HfRuPtZn in F-43m | r²SCAN | colour parameter L*: 72 | a* value: 4 | colour coordinate b*: 2 | C*: 4
intermetallic Y₅NiPb₃ in P6₃/mcm, #193 | r²SCAN | colour parameter L*: 74 | a* value: 0.00 | colour coordinate b*: -4 | C*: 4
CsCl-type TaMo | r²SCAN | colour parameter L*: 76 | a* value: 3 | colour coordinate b*: 2 | C*: 3
tungsten platinum germanide (WPt₂Ge₃) in Pmc2₁, #26 | r²SCAN | colour parameter L*: 75 | a* value: 1 | colour coordinate b*: 1 | C*: 2
intermetallic FeNiAu₂ in P4mm, #99 | r²SCAN | colour parameter L*: 83 | a* value: -3 | colour coordinate b*: 4 | C*: 5
Nb12RuIn3 in Pmmm | r²SCAN | colour parameter L*: 83 | a* value: 1 | colour coordinate b*: 3 | C*: 4
intermetallic Y₄Au₃Al in Pmm2, #25 | r²SCAN | colour parameter L*: 80 | a* value: -1 | colour coordinate b*: 12 | C*: 12
palladium telluride (PdTe) in Imm2, #44 | r²SCAN | colour parameter L*: 85 | a* value: 0.00 | colour coordinate b*: 11 | C*: 11